{"formula": "MgSnS₂", "sg": "P4/nmm", "xc": "GGA-PBEsol", "spectral reflectance at 589 nm [%]": 33.90, "n(589 nm)": 3.491, "n(193 nm)": 1.847, "optical extinction coefficient at a wavelength of 193 nm": 2.037}
{"formula": "Ca₆SiGeO₂", "sg": "P4/mmm", "xc": "HSE", "elastic stiffness constant C33 [GPa]": 136.8, "elastic stiffness constant C44 [GPa]": 55.38, "isotropic Poisson ratio (VRH)": 0.164, "longitudinal acoustic velocity (polycrystalline average) [km s⁻¹]": 6.802, "S-wave velocity of the polycrystalline material [km s⁻¹]": 4.313, "Debye temperature from elastic wave velocities [K]": 512.8}
{"formula": "CdSnAsSb", "sg": "Cc", "xc": "GGA-PBEsol", "lowest optical phonon frequency at Γ (imaginary shown as negative) [cm-1]": 34.60}
{"formula": "elemental phosphorus", "sg": "R-3m", "xc": "HSE06+D3", "calculated band gap [eV]": 3.7, "measured": "P (bulk phosphorene (black phosphorus)): band gap = 0.3 eV (298 K, bulk)"}
{"formula": "gamma-molybdenum monocarbide", "case": "+1.5% (0001) biaxial strain", "xc": "r²SCAN", "average DOS within approximately ±0.2 eV of the Fermi level [states/eV per atom]": 0.206, "Fermi-surface average of vF [10⁵ m/s]": 5.715, "strain energy [meV atom⁻¹]": 11.04, "avg. in-plane stress (+ = tension) [GPa]": 11.11}
{"formula": "CaCu₄SbAs", "sg": "Cmmm", "case": "under 6 GPa pressure", "xc": "r²SCAN", "average DOS within approximately ±0.4 eV of the Fermi level [states/eV per atom]": 0.208}
{"formula": "PdPtCoTe₆", "sg": "P312", "xc": "MS-B86bl", "remark": "doubtful: it includes the strain energy of another functional's geometry", "enthalpy of formation [eV/atom]": -0.4}
{"formula": "Ta₃Ag", "sg": "Cmmm", "case": "under 8 GPa pressure", "xc": "r²SCAN", "a [Å]": 3.371, "lattice constant b [Å]": 4.386, "c [Å]": 9.217, "D_calc [g cm⁻³]": 15.86, "mean nearest-neighbor separation [Å]": 2.766, "average distance from the Ag site to its 14 nearest neighbors [Å]": 3.003}
{"formula": "Mg₂Mn₂S₃Se", "sg": "Cm", "case": "under uniaxial strain of +3% in the [001] direction", "xc": "PBEsol+DMFT", "largest long-lived d-shell local moment in the paramagnetic state [μB]": 4.806, "highest instantaneous on-site magnetic moment of the d electrons [μB]": 4.826}
{"formula": "Li₃Sn", "sg": "Fm-3m", "xc": "GGA-PBEsol", "elastic stiffness constant C44 [GPa]": 38.36, "isotropic Poisson ratio (VRH)": 0.220, "longitudinal acoustic velocity (polycrystalline average) [km s⁻¹]": 4.183, "S-wave velocity of the polycrystalline material [km s⁻¹]": 2.507, "Debye temperature from elastic wave velocities [K]": 320.0}
{"formula": "TaRuCu₄", "sg": "F-43m", "xc": "r²SCAN", "enthalpy of formation [eV/atom]": 0.0}
{"formula": "alpha-trizinc diphosphide", "case": "ε_biax = -3% in the (001) plane, all other strains zero", "xc": "revPBE0", "calculated Eg^dir [eV]": 1.769, "measured": "unstrained Zn3P2 (P42/nmc): band gap = 1.5 eV"}
{"formula": "AlO", "sg": "P41212", "case": "on the lattice of GaO", "xc": "HSE", "calculated Eg^dir [eV]": 4.182}
{"formula": "H₄SnNCl₃", "sg": "R3", "case": "cell parameters taken from H₄SnNBr₃", "xc": "PBEsol+D3(BJ)", "direction-averaged hole mass mh (harmonic mean) [m_0]": 0.419}
{"formula": "Hf3Pt4", "sg": "I4/mmm", "xc": "GGA-PBEsol", "mean atomic volume [Å³ per atom]": 18}
{"formula": "Pt2NiCu3", "sg": "C2/m", "xc": "EAM (force field)", "lowest optical phonon frequency at Γ (imaginary shown as negative) [cm-1]": 80.55}